Computed values

| Formula | Space group | Method | Mass density [g cm⁻³] | Decomposition energy (negative if stable) [meV per atom] | Total DOS at the Fermi energy [per eV per atom] |
|---|---|---|---|---|---|
| Tb₃GaTe₂ | Immm, #71 | r2SCAN+rVV10 | 7.92 | 17 | 0.27 |